compound, symmetry, theory, HSE06 band gap reduction due to spin-orbit coupling [eV]
ordered Ge₀.₁₂₅Si₀.₈₇₅O₂, P3₁21, HSE06 with spin-orbit coupling, 0.00